Computed values

formula & case & method & remark & ΔE$_{f}$ (charge +2) [eV] \\
\hline
peroxide defect formed by hole self-trapping (charge state +2) in amorphous In-Ga-Zn-O (In:Ga:Zn = 1:1:4) & averaged over sites at the VBM, E$_{F}$ = E$_{C}$, relative to the pristine film & HSE06 & a learned potential made the glass; not checked against measurements, and a related check on crystals missed & 3.43 \\